crystal & system & theory & remark & E_seg at the most stable segregation site, relative to a substitutional site in bulk NiAl (negative if bound) [eV] \\
\hline
Al-substituting Cl at the [001] symmetric tilt Σ5 (310) grain boundary in CsCl-type NiAl & solute coverage of one atom per 0.78 nm² & PBEsol & not checked against measurements; the solute relaxes over 1 Å off that site & -1.84 \\